First-principles data

crystal, symmetry, method, ΔEf [eV/atom]
Y2MgPt, Fm-3m, r2SCAN, -0.63
Sr₂H₂Se, I4/mmm, r2SCAN, -1.30
TlBi2Te2, R-3m, r²SCAN+rVV10, -0.23
Nb3Ni2Rh4B6, P1, r2SCAN, -0.55
RbIn(SeO₃)₂, P-3m1, HSE06, -1.13
Te2Cl, Pnma, r²SCAN+rVV10, -0.34
ScZrRhPd intermetallic, F-43m, r2SCAN, -0.83
scandium nickel silicide ScNiSi₂, Cmcm, r2SCAN, -0.77